Simulation summary

| crystal | symmetry | case | functional | surface energy per unit area [J/m^2] |
|---|---|---|---|---|
| L21 Fe2CrGa | Fm-3m, No. 225 | (3 3 1) slab | PBEsol | 2.58 |
| Bi2Se2S | Pnma, No. 62 | (3 0 1) slab | r2SCAN+rVV10 | 0.33 |